Computed values

Pt2TeSe [P-6m2]; DFT (PBEsol); density of states within about 0.4 eV of the Fermi level 0.553 states/eV per atom; energy of mixing from PtTe and PtSe in the P63/mmc structure 2.752 meV/atom
Tl6SePo2 [C2/m], (100) surface plane, 8.9 Å thick; HSE06 hybrid DFT; work function 4.1 eV
Sc4FeCo3 [I4/mmm], substitutional Ga impurity at the Co site (site 1 of 2), 1 out of 12; SevenNet-0 (machine-learned potential); substitution energy -0.2 eV
CrSCl [P3m1], sheet, 3 layers; r²SCAN+rVV10 (remark: doubtful); ionization energy 7.0 eV